DFT results

compound & symmetry & system & functional & remark & result \\
\hline
vacuum-separated ZrO₂ (100) slab containing 6 cation layers and constructed from the monoclinic structure (space group P21/c) & - & NH substituted for O on both faces, 2 per face per 28 Å² cell & one-shot HSE06 on r2SCAN+rVV10 orbitals and geometries & not checked against measurements & surface energy σ (mean of both faces, relative to the crystal and free NH3 and H2O at 0 K) 2.6 J/m²; ΔE vs. bulk m-phase (P21/c) and free NH₃ and H₂O at 0 K 742.8 meV per cation; ΔE_rxn of the bare slab with NH₃, evolving H₂O, per O exchanged for NH (negative if exothermic) 0.823 eV \\
amorphous Ga2O3 & - & O atom (bonded to 3 Ga; 2.93 Å from the defect) at an O vacancy holding one H (charge +1; as H on metal; the missing O was bonded to 3 Ga; nearest metals Ga at 1.8 Å, Ga at 2.0 Å, Ga at 2.3 Å, Ga at 3.1 Å and Ga at 3.2 Å) & r2SCAN meta-GGA & such values missed their lab check; a learned potential made the glass & C_Q(¹⁷O) 6.29 MHz; electric-field-gradient (EFG) asymmetry η 0.52 \\
low-density amorphous structure of InGaZnO₄ at 5.24 grams per cubic centimetre & - & O atom (bonded to 3 In and 1 Zn; 2.53 Å from the defect) at an O vacancy holding one H (charge +1; as H on metal; the missing O was bonded to 2 In and 2 Zn; nearest metals In at 2.0 Å, Zn at 2.2 Å, In at 2.2 Å, Zn at 2.3 Å and Ga at 3.4 Å) & r2SCAN meta-GGA & not checked against measurements; a learned potential made the glass; without the cell's charged background, about 0.2 eV higher per unit of positive charge; with the core hole its sign may differ & O 1s BE shift (initial state only) vs. mean O BE of the defect-free film 0.32 eV; O 1s BE shift (initial state only, same atom, defective minus pristine) 0.48 eV \\
reaction Ni(Me-amd)* + H* → Ni* + HMe-amd* on Ni/Si-terminated NiSi(111) & - & HMe-amd: N,N'-dimethylacetamidine, Me-amd: N,N'-dimethylacetamidinate & r2SCAN+rVV10//rev-vdW-DF2 & this method puts whole depositions too far uphill & ΔE_rxn (species adsorbed separately) 0.23 eV \\
bulk Ge (Fd-3m) containing C_Ge defects at a site fraction of 1.85% (8.1×10²⁰ cm⁻³) & - & periodically doped with neutral impurities, r2SCAN cell parameters from before doping, excluding SOC, CB edge read at the L point & LAK on r2SCAN geometries & not checked against measurements; the doped cell is a semimetal & Γ-valley offset from the conduction band edge in the undoped material 0.032 eV; Δ-valley energy at 0.81 Γ–X relative to the CBM (undoped) 0.301 eV; dopant-induced change in the offset from the band edge of the conduction valley at 0.81 of the Γ–X line 0.200 eV \\
dissociation of an isolated CoOBr₂ molecule into CoOBr and Br⁻ upon capture of a free electron & - & - & ωB97M-V//ωB97X-D3(BJ) & not checked against measurements; the double hybrid and the other functionals disagree & minimum energy thermochemically required for the reaction at 0 K -2.21 eV \\
WOF3 & P212121 & - & rev-vdW-DF2 & not checked against measurements; open d shells are described poorly without a U & formation enthalpy at 298 K in the harmonic approximation, referenced to solid W, O₂ gas at 1 bar and F₂ gas at 1 bar -2.509 eV/atom \\
B4 zinc(II) oxide & - & vacancy–F defect pair (V_Zn–F_O), most favourable atomic arrangement for each defect charge & HSEsol & not checked against measurements & lowest principal value of the force dipole tensor at defect charge q = -1, Fermi level at the top of the valence band (positive when it dilates the crystal) 2.2 eV; P_2 (principal elastic dipole components ordered P_1 ≤ P_2 ≤ P_3, positive = expansive), q = -1, E_F = E_VBM 2.8 eV; largest principal elastic dipole component, q = -1, Fermi level referenced to and set at the VBM (positive sign for lattice dilation) 3.7 eV \\
gas-phase ion-pair formation e⁻ + Rh(EtCp)(cod) → Rh(EtCp)⁻ + cod⁺ + e⁻ & - & cod: 1,5-cyclooctadiene & ωB97M-V//ωB97X-D3(BJ) & not checked against measurements; the double hybrid and the other functionals disagree & minimum energy thermochemically required for the reaction at 0 K 11.49 eV \\
OH-terminated SiO₂(101) (α-cristobalite, single silanols, 4.9 OH nm⁻²) & - & etch step (*O)3ZrF + HF(g) → (*O)2ZrF2···*OH (HF adding across the Zr-O back bond; Zr in place of the reacting Si atom), 1.63 nm² supercell & transition-state theory on HSE06-D3(BJ)//r2SCAN+rVV10 with a ωB97M-V cluster correction & r2SCAN+rVV10 missed its lab check on barriers; a lower path may exist & common logarithm of the rate in s⁻¹ per empty site for crossing the barrier from the gas at 1 Torr and 600 °C 4.7 \\
gaseous SiHMe2Cl & - & name: chlorodimethylsilane & ωB97X-D3(BJ) & - & Hirshfeld charge on Si 0.36 e; Hirshfeld partial charge on the terminal hydrogen bound to the central silicon -0.07 e; Hirshfeld partial charge on each Me ligand -0.07 e; Hirshfeld charge on Cl -0.15 e \\
amorphous HfO₂ surface with an OH density of 6.7 nm⁻² & - & reaction Hf(NEtMe)4 → HfC12H32N4(H)* (in which the surface's O-H bond parts, with what it took from the surface in brackets; Hf(NEtMe)4 = tetrakis(ethylmethylamido)hafnium) at a full inhibitor layer of bis(dimethylamino)dimethylsilane (bound by SiMe2(NMe2)2 + H* → SiC4H12N* + C2H7N; 1.7 per nm²), less one molecule per cell,, 1.19 nm² surface unit cell & HSE06-D3(BJ)//r2SCAN+rVV10 & not checked against measurements; a product has no bond to the surface, and might desorb; one patch of a glass that a learned potential made & E(adsorbed products) − E(separated reactants) -1.72 eV \\
clean α-Al₂O₃(0001) surface & - & ordered monolayer of the phosphonic acid C12H24F3O3P (R-PO(OH)2 → RPO3H* + H*, R = 12,12,12-trifluorododecyl, H* on a surface anion), surface density 3.41 molecules per nm², 2 in each cell & optB88-vdW on rev-vdW-DF2 geometries & this kind of calculation missed its lab check; such changes were mostly too negative; protons moved, so the layer isn't quite the equation's product; includes a rearrangement of the surface & change in work function after coating, taken as the vacuum-level step with band bending neglected 0.18 eV \\
the reaction Ru(C2H5)(CO)* → Ru(CO)* + C2H5* on Ru(10-15) & - & - & harmonic transition-state theory on optB88-vdW//rev-vdW-DF2 & the same calculation in rev-vdW-DF2 missed its lab check on barriers & log10 of the forward rate constant in s⁻¹ at 200 °C 9.6; log10 of the forward rate constant in s⁻¹ at 300 °C 10.1; log10 of the forward rate constant in s⁻¹ at 400 °C 10.5; log10 k_b (s⁻¹ per site, unit coverages) at 300 °C 9.0 \\
Rh(acac)(CO)2 adsorbed on Rh(111) precovered with 23.5 B per nm² & - & 1.57 nm² cell, acac: acetylacetonate & rev-vdW-DF2 & the surface itself rearranges; the layer has a lower arrangement that the search missed; the search may have missed a lower arrangement of the layer & smallest bond length between Rh of the adsorbate and B of the surface 2.18 Å; smallest bond length between C of the adsorbate and B of the surface 1.55 Å; smallest bond length between O of the adsorbate and B of the surface 1.39 Å; largest C-C bond length inside the adsorbate 1.54 Å; maximum Rh-O bond length within the adsorbate 2.21 Å; maximum C-O bond length within the adsorbate 1.50 Å \\
gas-phase ion-pair formation e⁻ + Co(CO)(NO)(OH2) → Co(NO)(OH2)⁻ (as loosely held pieces) + CO⁺ + e⁻ & - & - & CCSD(T)//ωB97X-D3(BJ) & not checked against measurements; some of this molecule's thresholds have a large triples correction & minimum energy thermochemically required for the reaction at 0 K 15.26 eV \\
third transition state in the aqueous cleavage of the Ge-Ge bond of Ge(GeH3)(OH)2-GeH3 (a cluster model of germanium) by water (helped by ethylenediamine) & - & 3 further explicit waters, etchant at 1 mol/L, associative path; at this point: H transfer & B3LYP-D4/C-PCM & - & Ge–Ge distance to the leaving group 4.191 Å; magnitude of the imaginary wavenumber 1426 cm⁻¹ \\
Ti & P63/mmc & V on Ti's site at the I2 stacking fault on (0001) & r2SCAN meta-GGA & an electronic state is unsure; this method probably overstates the magnetism & μ(V) at the nearest site to the fault plane 1.84 μB; local magnetic moment on V in the bulk-like region away from the fault 1.76 μB \\
amorphous indium gallium zinc oxide with an atomic ratio of In:Ga:Zn = 2:2:1 & - & O atom (bonded to 2 In and 2 Ga at 1.95 to 2.42 Å), quenched structure 5, no defects & HSE06 on r2SCAN geometries & such values missed their lab check; a learned potential made the glass & C_Q(¹⁷O) -2.13 MHz \\
gas-phase reaction Ru(PF3)3 → Ru(PF3)2 + PF3 & - & - & PBE0-D3(BJ) & this method missed its lab check; a ground state's spin is unsure & BDE_298 168.7 kJ/mol; reaction entropy at a temperature of 298 K and a pressure of 1 bar 166 J/(mol K) \\
Si(100)-(2×1), with one H on each dimer atom & - & surface Si atom (bonded to 3 Si, and to N of the adsorbate; level with the adsorbate-free surface's top heavy atom) beside the adsorbed product of the step Si-H* + HfCp(NMe2)3 → Si-NMe2* + HfH(C5H5)(NMe2)2, coverage 0.85 per nm² & r2SCAN on r2SCAN+rVV10 geometries & the product may have lower forms & ground-state q_Bader(Si) 0.91 e; Bader charge of Si with the core hole (hole charge included) -0.27 e \\
the aqueous cleavage of the Si-N bond of Si(NH2)3-NHSi(NH2)3 (a cluster model of silicon nitride) by HF & - & 3 further explicit waters, etchant at 1 mol/L, associative path & PBE0-D3(BJ)/SMD//B3LYP-D4 & this method missed its lab check & Gibbs energy change ΔG for forming the prereaction complex from the separated reactants at 25 °C -22.0 kJ/mol; Gibbs free energy of the first transition state (Si-F bond formation) relative to the separated reactants at 25 °C 14.1 kJ/mol; relative Gibbs energy of intermediate 1 (adduct, 25 °C, separated reactants = 0) -52.5 kJ/mol; ΔG(IM2) relative to isolated reactants (adduct, T = 25 °C) -10.6 kJ/mol; Gibbs free energy of TS3 (H transfer) relative to the separated reactants at 25 °C -1.8 kJ/mol; Gibbs energy of the third reaction intermediate (adduct) minus the summed Gibbs energies of the individual reactants at 25 °C -29.1 kJ/mol \\
the reaction Al(CH3)2ClI* → Al(CH3)2Cl* + I* on Al-terminated Al3Ti(110) & - & - & optB88-vdW//rev-vdW-DF2 & the same calculation in rev-vdW-DF2 missed its lab check & activation energy from the adsorbed reactant 0.51 eV \\
3C-carborundum & - & Pt interstitial (Ptᵢ) & r2SCAN with HSE06 band edges & a lower state may be missing & zero-phonon line for electron capture in charge state +2 1.30 eV; relaxation energy for electron capture in charge state +2 0.55 eV; mean phonon energy E_ph for capture of an electron by the +2 charge state 66 meV; configuration-coordinate crossing-point barrier for electron capture by the +2 charge state 0.26 eV; 300 K emission peak width (FWHM) for capture of a CBM electron by the +2 charge state 0.48 eV \\